{"compound": "PdZrWS6", "space_group": "Cm", "system": "substitutional Se on the S site (site 3 of 6), on 1 of 18 sublattice sites", "method": "MACE-MPA-0 (machine-learned potential)", "remark": "doubtful: it includes the strain energy of another functional's geometry", "substitution energy [eV]": 0.18}